Computed values

With r2SCAN+D3, we obtain for amorphous Ge₃₂Te₂₃.₄Se₂₁.₆Si₁₆Sb₇ (remark: a learned potential made the glass) a formation energy of -0.024 eV per atom.

With r2SCAN+D3, we obtain for amorphous Se₅₃As₃₂Ga₁₅ (remark: a learned potential made the glass) a formation energy of -0.215 eV per atom.

Calculations on amorphous Ge28As24Te48 with r2SCAN+D3 (remark: a learned potential made the glass) yield a formation energy of 0.077 eV per atom.

Calculations on amorphous Si68Ta32 oxide with r2SCAN (remark: a learned potential made the glass) yield a formation energy of -2.923 eV per atom.

With r2SCAN+D3, we obtain for amorphous Te₈₃Ge₁₇ (remark: a learned potential made the glass) a formation energy of 0.078 eV per atom.

Calculations on amorphous SiO₂-Al₂O₃-La₂O₃ (molar ratio 63.9:20.4:15.6) with r2SCAN (remark: a learned potential made the glass) yield a formation energy of -3.185 eV per atom.

With r2SCAN+D3, we obtain for amorphous Te₄₃Ge₂₇Si₁₇As₁₃ (remark: a learned potential made the glass) a formation energy of 0.065 eV per atom.

With r2SCAN, we obtain for amorphous SiO₂-Sc₂O₃ (molar ratio 96.9:3.1) (remark: a learned potential made the glass) a formation energy of -2.951 eV per atom.

Calculations on amorphous Si₀.₇₁Al₀.₂₉O₀.₉₉N₀.₅₈ with r2SCAN (remark: a learned potential made the glass) yield a formation energy of -2.181 eV per atom.

Calculations on amorphous Si67Al33 oxide with r2SCAN (remark: a learned potential made the glass) yield a formation energy of -2.947 eV per atom.

With r2SCAN+D3, we obtain for amorphous Se₇₇As₁₆Si₇ (remark: a learned potential made the glass) a formation energy of -0.070 eV per atom.

With r2SCAN, we obtain for amorphous Si56Y44 oxide (remark: a learned potential made the glass) a formation energy of -3.301 eV per atom.

Calculations on amorphous SiO₂-Al₂O₃-Y₂O₃ (molar ratio 63:28.1:8.9) with r2SCAN (remark: a learned potential made the glass) yield a formation energy of -3.108 eV per atom.

Calculations on amorphous As30Sb20Se26.5Te23.5 with r2SCAN+D3 (remark: a learned potential made the glass) yield a formation energy of -0.003 eV per atom.

Calculations on amorphous Si₀.₅₁Mg₀.₄₂Ti₀.₀₇O₁.₃₈N₀.₁₄ with r2SCAN (remark: a learned potential made the glass) yield a formation energy of -2.759 eV per atom.

With r2SCAN, we obtain for amorphous Al₀.₆Si₀.₄O₀.₉₄N₀.₅₁ (remark: a learned potential made the glass) a formation energy of -2.304 eV per atom.

Calculations on amorphous La51Si41Ti8 oxynitride with 27% N with r2SCAN (remark: a learned potential made the glass) yield a formation energy of -2.835 eV per atom.

Calculations on amorphous La₂O₃-SiO₂-Y₂O₃ (molar ratio 42.6:52.9:4.4) with r2SCAN (remark: a learned potential made the glass) yield a formation energy of -3.468 eV per atom.

Calculations on amorphous SiO₂-Y₂O₃ (molar ratio 78:22) with r2SCAN (remark: a learned potential made the glass) yield a formation energy of -3.218 eV per atom.

With r2SCAN+D3, we obtain for amorphous Te₇₆Ga₁₃Ge₁₁ (remark: a learned potential made the glass) a formation energy of -0.041 eV per atom.

Calculations on amorphous SiO₂-La₂O₃-Y₂O₃ (molar ratio 86.4:10.2:3.4) with r2SCAN (remark: a learned potential made the glass) yield a formation energy of -3.114 eV per atom.

With r2SCAN, we obtain for amorphous Si₀.₆₇Y₀.₁₂Al₀.₁₁La₀.₁O₁.₅₅N₀.₁₉ (remark: a learned potential made the glass) a formation energy of -2.879 eV per atom.

Calculations on amorphous S₅₂As₄₈ with r2SCAN+D3 (remark: a learned potential made the glass) yield a formation energy of -0.044 eV per atom.

Calculations on amorphous As12Ga12Se47.1S28.9 with r2SCAN+D3 (remark: a learned potential made the glass) yield a formation energy of -0.153 eV per atom.